Calculated properties

1. β-Si3N4(0001) with 6.0 Cl and 6.0 NH per nm², etch step (*N)2(*NH)SiCl + Cl2(g) → (*N)(*NH)SiCl2 + *NCl (Cl2 breaking the Si-N back bond (to *N)), 1.50 nm² cell: HSE06-D3(BJ)//r2SCAN+rVV10 (remark: not checked against measurements) adsorption energy before reaction (negative if bound) -0.20 eV, reaction energy (from the separated reactants to the product) 2.80 eV
2. [Cr(C3H4N2)2(H2O)4]3+ (solvent: water), octahedral, quartet, ligand bound by 2 ring N, protonated at ring N ×2; ligand, in any protonation state: imidazole: ωB97M-V/SMD//B3LYP-D4 with no outer waters intrinsic atomic orbital charge on Cr 1.53 e, mean intrinsic atomic orbital charge per imidazole ligand 0.32 e, mean intrinsic atomic orbital charge per water ligand 0.21 e, intrinsic atomic orbital charge on the most positive H 0.453 e, spin population on Cr 2.98
3. MoP (P-6m2), Zn_{P}: RPBE on r2SCAN geometries (remark: not checked against measurements) solution energy (against bulk Zn and bulk P) 2.08 eV
4. argutite (GeO2), N_{O}–N_{O} center, charge +1, spin 1/2, about C1 symmetry, nucleus: Ge with 5 O at 1.87 to 1.89 Å and 1 N at 2.08 Å, 3.11 Å from the atom with the most spin: HSE (remark: this charge is never the stable one) net spin on the atom (in its Voronoi cell) 0.024 electrons, net s spin on the atom (in its PAW sphere) 0.007 electrons, net p spin on the atom (in its PAW sphere) 0.013 electrons, net d spin on the atom (in its PAW sphere) 0.005 electrons